First-principles data

Formula	Space group	System	Method	Remark	Result
rs-GaN with 4.17 cation% Be and 4.17 cation% Si	-	unstressed, disorder represented by a single Ga₄₄Be₂Si₂N₄₈ quasirandom cell	r2SCAN+rVV10	this method missed its lab check	energy relative to the wurtzite phase 900.3 meV per formula unit
Si0.5Ge0.5(100)-(2×1), with one Cl on each dimer atom	-	surface Cl atom (bonded to Ge, and to Ga of the adsorbate; 0.1 Å above the adsorbate-free surface's top heavy atom) beside reacted GaEt3 (split into C4H10ClGa (with Cl from the slab, on Cl) and C2H5 (on Ge)), coverage 0.82 per nm²	r2SCAN on r2SCAN+rVV10 geometries	one random arrangement of the alloy; other products may be lower	Bader charge of Cl (ground state) -0.56 e; Bader charge of Cl (with the core hole, counting its charge) 0.03 e
S diffusion along the coincidence interface of Ir(111) with N-terminated wurtzite AlN(000-1)	-	coincidence-site match of 4:3 surface cells, θ = 30°, AlN strain 1%, 1%	DFT (PBEsol)	the same calculation in r2SCAN missed its lab check; an idealized interface	segregation energy from its most stable site in bulk Ir (negative if bound) -2.61 eV
reaction Zr(CH3O)(MeCp)2(CH3)* + H* → Zr(MeCp)2(CH3)* + CH3OH* on Al-terminated D023-ZrAl3(110)	-	-	harmonic transition-state theory on r2SCAN+rVV10//rev-vdW-DF2	the same calculation in rev-vdW-DF2 missed its lab check on barriers; the saddle is only one stage's, and another may be higher; the barrier may be too low, as DFT didn't follow the whole path; DFT didn't follow the whole path	log10 of the forward rate constant in s⁻¹ (200 °C, per site at unit coverages) -11.2; log10 of the forward rate constant in s⁻¹ (300 °C, per site at unit coverages) -6.9; log10 of the forward rate constant in s⁻¹ (400 °C, per site at unit coverages) -3.8; log10 of the backward rate constant in s⁻¹ (300 °C, per site at unit coverages) 0.3
fourth transition state in the aqueous cleavage of the Ge-O bond of GeF3-OSi(OH)3 (a cluster model of a silicate of Ge) by water	-	3 further explicit waters, in pure water, associative path; at this point: H transfer	B3LYP-D4/C-PCM	-	Ge-O distance (bond to the leaving group) 2.192 Å; magnitude of the imaginary frequency 376 cm-1
bare, unpassivated (100) TiN	-	Cl atom (bonded to In, and to Ti of the surface; one of 3 alike) of intact adsorbed InCl3, 0.86 nm⁻² coverage	r2SCAN ΔSCF on r2SCAN+rVV10 geometries	not checked against measurements; partly dissociated, with a bond stretched by over 18%	core-level Cl 2p3/2 binding-energy shift (relative to Cl bonded to In in gaseous InCl3, after adding the adsorbate-free surface's work function) -4.72 eV; initial-state part of the Cl 2p3/2 shift (relative to Cl bonded to In in gaseous InCl3, after adding the adsorbate-free surface's work function) -2.60 eV; final-state (screening) part of the Cl 2p3/2 shift (relative to Cl bonded to In in gaseous InCl3, after adding the adsorbate-free surface's work function) -2.12 eV
reaction Rh(CH2CHCHCH2)(Cp)* → Rh(CH2CHCCH2)(Cp)* + H* on Rh(111) precovered with 7.6 CO per nm²	-	lateral cell area: 1.57 nm²	RPBE//rev-vdW-DF2	-	energy of the transition state relative to the gas-phase reactant 2.75 eV; energy of the transition state less that on the clean surface, both relative to the gas 2.43 eV
cubic AsB	F4̄3m	migration of the La_B–V_B pair, path: the lowest for long-range travel, charge -3	r2SCAN meta-GGA	not checked against measurements	migration barrier 3.17 eV; migration volume (positive if pressure raises the barrier) -1.3 Å³; slope of the migration barrier with tensile biaxial strain in the (001) plane (minimum over orientations) -14 meV/%; slope of the migration barrier with tensile biaxial strain in the (001) plane (maximum over orientations) 64 meV/%; slope of the migration barrier with tensile strain under uniaxial stress along [110] (minimum over orientations) -30 meV/%; slope of the migration barrier with tensile strain under uniaxial stress along [110] (maximum over orientations) 45 meV/%
an As dangling bond (backed by three Ga) near the interface of HfO2 on GaAs(110)	-	1.2 Å into the GaAs from interface 2, the lower (110) face of GaAs against HfO2, total charge 0, reaction: among the atoms of As• + HCl, a step that breaks As-H, Hf-Cl and Hf-Cl and forms As-Cl, Hf-H and Hf-H	r2SCAN+rVV10	one path at one site in one model; a more direct path may be much lower; not checked against measurements	energy of the transition state relative to the neutral dangling bond alone and HCl in the gas 1.31 eV
bare (111)-oriented iridium surface	-	ordered monolayer of the phosphonic acid C11H25O3P (R-PO(OH)2 → RPO3H* + ½ H2, R = undecyl), packing density 5.24 molecules/nm², 1 per supercell	rev-vdW-DF2	this kind of calculation missed its lab check; such changes were mostly too negative	change in work function on coating -2.66 eV
clean (100)-oriented copper surface	-	one impact of a neutral 25 eV Ar atom, normal incidence, aimed 0.1 Å from the topmost Cu atom, impact parameters 0.10 Å to top-layer Cu and 1.69 Å to Cu lying 1.8 Å below the top, slab temperature 0 K, depth measured from the topmost host atom (negative above it)	r2SCAN molecular dynamics	one trajectory, not a mean	depth of the projectile (at 1.2 fs) -3.97 Å; depth of the projectile (at 7.1 fs) -3.32 Å; depth of the projectile (at 13 fs) -2.67 Å; depth of the projectile (at 19 fs) -2.02 Å; depth of the projectile (at 25.5 fs) -1.39 Å; depth of the projectile (at 27 fs) -1.29 Å
Zn₂SiO₄ glass	-	reaction Si-O + H2 → Si-H + H-O of one molecule with one Si-O bond, one 1.6 Å Si–O bond chosen for a low transition state, attacked Si bonded to 4 O, leaving O bonded to 1 Si and 1 Zn at 109° to the bond, with the molecule alongside before reaction	r2SCAN+rVV10	a learned potential made the glass	distance from the attacked Si to the leaving O 1.60 Å; distance from the attacked Si to the molecule's attacking H 3.48 Å; distance from the molecule's attacking H to the transferred H 0.78 Å; distance from the leaving O to the transferred H 1.81 Å